r2SCAN+rVV10 on rescaled r2SCAN geometries gives one O atom captured by the Nb monovacancy in hexagonal niobium nitride (space group No. 187) (O neighboring 2 Nb and 4 N, vacancy creation included, reference states: O2(g) for added O, elemental niobium for removed Nb) (remark: not checked against measurements) a solution energy (without zero-point energy) of 3.10 eV and a solution energy (with zero-point energy from r2SCAN) of 3.15 eV.
B2GP-PLYP-D3(BJ)//ωB97X-D3(BJ) gives the gas-phase dissociative electron attachment e⁻ + MnCp(CO)(PH3) → MnCp(CO)⁻ + PH3 (remark: not checked against measurements; a ground state's spin is unsure; spin-contaminated) a thermochemical threshold energy at 0 K of 0.33 eV.
ωB97M-V//ωB97X-D3(BJ) predicts that an intermediate of the gas-phase protolysis Ru(C2H5)Cp(CO)2 + CH3OH → Ru(CH3O)Cp(CO)2 + C2H6 (singlet, in which the incoming O or N is bound to a CO's carbon) (remark: not checked against measurements) has an enthalpy at 298 K relative to the separated reactants of 39.0 kJ/mol.
HSE gives vanadium (V, which isn't a vacancy) on In's site in InAl3P4 (space group P-43m) (an ordered alloy) (remark: less sure for a partly filled d or f shell; the host's gap may be too narrow; this method missed its lab check) a transition level above valence band (0/-1) of 1.90 eV and a transition level below conduction band (0/-1) of 0.51 eV.
r²SCAN predicts that an In atom (bonded to 6 O at 2.07 to 2.38 Å) in amorphous In-Ga-Zn-O (In:Ga:Zn = 10:1:1) (quenched structure 5, no defects) (remark: such values missed their lab check, which had only other elements; a learned potential made the glass) has a quadrupole coupling C_Q of ¹¹⁵In of 136 MHz and a field-gradient asymmetry η of 0.84.
rev-vdW-DF2 predicts that the step NH3* + O* → NH2* + OH* on the η2-CuAl(001) surface terminated by Al/Cu (setting b < c < a) (remark: this method missed its lab check; a lower minimum lies just before the saddle; the top lies below the separated reactants or products) has an activation barrier from the separately adsorbed reactants of -0.06 eV.
GGA-PBEsol gives anti-site disordering in hexagonal Al3Y intermetallic (space group No. 194) (S_LRO = 0.00, versus 1 for the ordered crystal and 0 for random site occupancy) (remark: the lattice partly rebuilt itself on relaxing; a cell changed shape, which a film might not allow) a typical distance from Y to the nearest Y of 3.49 Å, a typical distance from Y to the nearest Al of 2.96 Å and a typical distance from Al to the nearest Al of 2.65 Å.
PBEsol ΔSCF on r2SCAN+rVV10 geometries predicts that a surface Ti atom (bonded to 5 N, and to Br of the adsorbate; 0.1 Å above the adsorbate-free surface's top heavy atom; one of 2 alike) beside reacted Br2 (split into 2 × Br (on Ti)) on pristine TiN(100) (surface coverage 0.86 nm⁻²) (remark: its lab check passed, but had no case like this; its calibration, in a metal, may not carry over; other products may be lower) has a core-level Ti 2p3/2 binding energy (from the Fermi level, calibrated to one measured line) of 455.15 eV.
HSE06-D3(BJ)//r2SCAN+rVV10 gives the ligand transfer Cl* + Zn(C2H5)2 → C2H5* + ZnCl(C2H5), which hands C2H5 to a top La atom (originally bonded to 8 Cl) on LaCl3 (10-10) (simulation cell with a 1.96 nm² cross-section parallel to the surface) (remark: not checked against measurements) an adsorption energy before reaction (negative if bound) of -0.96 eV, a reaction energy (from the separated reactants to the separated products) of 1.01 eV, a reaction energy (from the separated reactants to the adsorbed products, before desorption) of -0.07 eV and a desorption energy of the gaseous product of 1.08 eV.
ωB97M-V/SMD//B3LYP-D4 gives the hydrolytic cleavage of Si-O in Si(OH)3-OH facilitated by NH3, in water (3 additional explicit H₂O, etchant at 1 mol L⁻¹, associative reaction path) (remark: this method missed its lab check) an electronic energy of the reactant complex relative to the separated reactants of -48.1 kJ/mol, an electronic energy of the first transition state relative to the separated reactants (Si-O forms) of -12.1 kJ/mol, an electronic energy of the first intermediate relative to the separated reactants (adduct) of -16.6 kJ/mol, an electronic energy of the second transition state relative to the separated reactants (H transfer) of -15.1 kJ/mol, an electronic energy of the second intermediate relative to the separated reactants (adduct) of -39.7 kJ/mol and an electronic energy of the third transition state relative to the separated reactants (H transfer) of -13.9 kJ/mol.
binary-encounter-Bethe (BEB) theory on G0W0 levels//ωB97X-D3(BJ) gives gaseous HfCp2 (name: bis(cyclopentadienyl)hafnium) (remark: not checked against measurements; a ground state's spin is unsure) an electron-impact ionization rate coefficient (Maxwellian electrons, kT = 2 eV) of 4.5e-15 m³/s, an electron-impact ionization rate coefficient (Maxwellian electrons, kT = 3 eV) of 1.9e-14 m³/s, an electron-impact ionization rate coefficient (Maxwellian electrons, kT = 5 eV) of 7.3e-14 m³/s and an electron-impact ionization rate coefficient (Maxwellian electrons, kT = 10 eV) of 2.8e-13 m³/s.
HSE gives fluorine replacing oxygen next to sulfur replacing oxygen (F_O–S_O) in alpha-quartz silica (charge 0, spin 1/2, about C1 symmetry, nucleus: O with 2 Si at 1.61 to 1.62 Å, 1.62 Å from the atom with the most spin) (remark: this charge is never the stable one) an isotropic ¹⁷O hyperfine coupling a of -66.1 MHz, an axial ¹⁷O hyperfine coupling b (A∥ = a + 2b) of -10.6 MHz, a quadrupole coupling eQVzz/h of ¹⁷O of -5.37 MHz, a field-gradient asymmetry η of 0.14, a net spin on the atom (in its Voronoi cell) of 0.068 electrons and a net s spin on the atom (in its PAW sphere) of 0.007 electrons.
rev-vdW-DF2 gives inward diffusion of S at the Si-terminated NiSi2(111) surface (2.0 S atoms/nm², from its most stable site on the surface to that up to 2.58 Å deep) (remark: not checked against measurements; the saddle leads to a state with a displaced host atom) an overall barrier (without zero-point energy) of 3.86 eV, a zero-point correction to the barrier of 0 eV and a rate prefactor (300 °C) of 2.2e+12 s⁻¹.
r²SCAN gives polar o-phase (Pca21) HfO2 containing uncompensated O vacancies at a site concentration of 3.12% ((111) orientation, 0% equibiaxial strain, Hf32O62 simulation cell, homogeneous switching through the tetragonal (T) phase) (remark: not checked against measurements) a switching barrier of 82.4 meV per formula unit, an energy of the reversed state relative to the start, with the dopants left in place of 0.0 meV per formula unit and a spontaneous polarization (half the charge switched along c) of 53.2 μC/cm².
r²SCAN gives K_Ru in a-Ru80P20 (mean of the per-site values) (remark: not checked against measurements; a learned potential made the glass) a substitution energy (against bulk K and bulk Ru) of 4.06 eV.
r²SCAN predicts that Si_Ta in a-Ta39Al14N47 (mean of the per-site values) (remark: not checked against measurements; a learned potential made the glass) has a substitution energy (against bulk Si and bulk Ta) of 1.97 eV.